Computed values

1. V2O5 (Cc): r²SCAN elastic constant C44 12.6 GPa, elastic constant C55 39.1 GPa, elastic constant C66 44.6 GPa, elastic constant C15 -41.3 GPa, elastic constant C25 -0.7 GPa, elastic constant C35 -28.5 GPa